Computed values

RPBE on r²SCAN+rVV10 geometries predicts that a shorted metal-ferroelectric-metal structure of Pca2_1 Hf0.5Zr0.5O2(001) with W(110) as top and bottom electrodes (8 cation planes thick, ordered alloy, bcc W strained to fit the film, single domain, polarization counted from cubic fluorite, with Sn in place of all the outermost cations at its top interface, polarized toward the top interface) (remark: not checked against measurements; an interface reacted) has a shift of the top interface's electron barrier from the stoichiometric interface's of 0.41 eV. rev-vdW-DF2 gives the reaction Ni(CO)* → Ni* + CO* on Al-terminated NiAl(100) (remark: this method puts whole depositions too far uphill) a reaction energy (each species adsorbed separately) of 0.23 eV. HSE06-D3(BJ) on r²SCAN+rVV10 geometries gives a SnSSe (S-Sn-Se from the bottom) on SnSe2 bilayer in AbC BcA stacking (sites lettered from the bottom, anions in capitals, strained to a common lattice) (remark: not checked against measurements; sensitive to the layer spacing, which this method didn't relax) an energy relative to AbC AbC stacking of 27.15 meV per unit cell. r²SCAN on r²SCAN+rVV10 geometries gives an M-phase (P21/c) HfO2 (-111) film with 6 layers of metal ions and vacuum on both sides (bare, doped with 1 Ca for Hf and 1 O vacancy per 44 Å² cell, dopants in the second cation layer) (remark: not checked against measurements; includes a move of the O vacancy to the surface) a solution energy (taking up rock-salt CaO and giving off monoclinic HfO2) of 0.656 eV per Ca and a change on doping in the vacuum-level step (face near the dopants minus far face) of -0.74 eV. DFT-HSE06 predicts that substitutional carbon on the aluminum site neighboring substitutional zinc on the aluminum site in sapphire (aluminum(III) oxide) (charge -1, spin 1/2, about C1 symmetry, nucleus: Al with 6 O at 1.75 to 2.06 Å, 3.1 Å from the atom with the most spin) has a quadrupole coupling eQVzz/h of ²⁷Al of -7.92 MHz, a field-gradient asymmetry η of 0.67, a net spin on the atom (in its Voronoi cell) of 0.009 electrons, a net s spin on the atom (in its PAW sphere) of 0.002 electrons, a net p spin on the atom (in its PAW sphere) of 0.003 electrons and a net d spin on the atom (in its PAW sphere) of 0.001 electrons. optB86b-vdW on r²SCAN geometries gives vacancy-assisted silver migration in Nb4N3 (space group I4/mmm, no. 139) (on Nb's site, paired with a vacancy of Nb, rich limits set by the pure elements or spontaneous vacancies, ignoring other compounds) (remark: the same calculation in r2SCAN missed its lab check; diffusion in real samples may be far faster) an activation energy of diffusion with equilibrium vacancies (Nb-rich) of 5.20 eV and an activation energy of diffusion with equilibrium vacancies (N-rich) of 3.19 eV. ωB97M-V//ωB97X-D3(BJ) predicts that the gas-phase dissociation SeH(NEt2)⁺ → SeH⁺ + NEt2 (remark: not checked against measurements; the ion is at best metastable) has a dissociation energy at 0 K of 4.23 eV. TASK on r²SCAN geometries gives P-4m2 InAlP2 doped with 3.4×10^20 cm^-3 Ge on P sites (1.56% substitution) (ordered alloy, periodic array of neutral dopants, at the undoped r2SCAN lattice, no spin-orbit coupling) (remark: not checked against measurements) a shift on doping of the lowest level into which the valence band edge splits (majority spin) of -0.193 eV, a spectral weight of the lowest level into which the valence band edge splits (majority spin) of 15 %, a shift on doping of the second-lowest level into which the valence band edge splits (majority spin) of 0.079 eV, a spectral weight of the second-lowest level into which the valence band edge splits (majority spin) of 43 %, a shift on doping of the third-lowest level into which the valence band edge splits (majority spin) of 0.133 eV and a spectral weight of the third-lowest level into which the valence band edge splits (majority spin) of 35 %. DFT-r2SCAN gives a Zn atom (with a share of the trapped electrons; neighbours O at 1.96, 2.21 and 2.31 Å; nearest metal Zn at 2.53 Å; 1.57 Å from the defect) at an O vacancy with one H 3.4 Å away (charge -1; as H on metal; the missing O was bonded to 2 Ga and 2 Zn; the metals nearest to the vacant site are Zn at 1.3 Å, Zn at 1.6 Å, Ga at 2.3 Å, In at 2.8 Å and Ga at 3.2 Å) in amorphous InGaZnO4 quenched at 3 K/ps (remark: a learned potential made the glass; it may ionize in a larger cell; metals trap two of the electrons, and in HSE06 such forms are almost never as stable as charge +1) a gain of s electrons in the atom's sphere (relative to the same atom without the defect) of 0.07. r²SCAN+rVV10 predicts that a short-circuited metal-insulator-metal stack (metal: Ag(111), insulator: wurtzite ZnO(0001)) (8 cation planes thick, fcc Ag strained to fit the film, abrupt single-domain model, planes counted from the interface that the polarization points away from) (remark: not checked against measurements) has a mean cation Bader charge in cation plane 7 of 1.26 e and a mean cation Bader charge in cation plane 8 of 1.08 e. B3LYP-D4/C-PCM predicts that the second intermediate in the aqueous cleavage of the In-O bond of In(OH)2(H2O)-OZn(OH)(H2O)2 (a cluster model of an oxide of In, Ga, Zn or Sn, such as IGZO or ITO) by F⁻ (3 further explicit waters, etchant at 1 mol/L, a path on which the metal first binds the new group; at this point: with the bond whole and a new group other than water on the metal) has a In-O distance (bond to the leaving group) of 2.478 Å, a In-F distance (new bond) of 2.105 Å and an angle between the new bond and the bond to the leaving group of 174 degrees. DFT-r2SCAN predicts that a Ga atom (bonded to 4 O; 2.97 Å from the defect) at an O vacancy holding one H (charge +1; as H on metal; the missing O was bonded to 3 Ga; nearest metals Ga at 1.6 Å, Ga at 2.8 Å, Ga at 3.0 Å, Ga at 3.1 Å and Ga at 3.3 Å) in a-Ga2O3 (remark: such values missed their lab check; a learned potential made the glass; the sign means little, as η is near 1) has a quadrupole coupling C_Q of ⁷¹Ga of 16.2 MHz and a field-gradient asymmetry η of 0.94.